Calculated properties

α-PbO2-type SnO<sub>2</sub> (Pbcn), phosphorus incorporated on the tin sublattice (P<sub>Sn</sub>), 1 out of 8; r2SCAN+D3(BJ)-ATM; ΔE<sub>sub</sub>: 2.20 eV